At the ωB97M-V//ωB97X-D3(BJ) level, the I⁻ + SnCl⁺ ion-pair channel of gas-phase SnClI under electron impact (remark: not checked against measurements) shows a thermochemical reaction threshold ΔE(0 K) of 6.82 eV.
According to RPBE//rev-vdW-DF2, the reaction CH3OH* + F* → CH3O* + HF* on the Rh(111) surface (remark: not checked against measurements) has an energy change of the surface reaction, each species adsorbed on its own of -0.09 eV.
At the DD-PBE0 on HSE06 geometries level, N on O's site next to N on O's site in wurtzite ZnO [P63mc] (charge -1, spin 1/2, about Cs symmetry, nucleus: O with 4 Zn at 1.96 to 2.02 Å, 3.22 Å from the atom with the most spin, mean of 2 alike) shows an isotropic ¹⁷O hyperfine constant A_iso of -5.40 MHz, a ¹⁷O anisotropic HFCC A_aniso (A∥ = A_iso + 2A_aniso) of -2.90 MHz, a nuclear quadrupole coupling constant of ¹⁷O of 0.29 MHz and a Voronoi spin population of the atom of 0.016 electrons.
At the r2SCAN level, an O atom (bonded to 4 Zn at 1.96 to 2.18 Å) in amorphous indium zinc oxide with an atomic In:Zn ratio of 1:3 (defect-free, quenched sample 4) (remark: such values missed their lab check; a learned potential made the glass) shows a C_Q(¹⁷O) of 2.95 MHz and an asymmetry parameter η of the electric field gradient tensor of 0.82.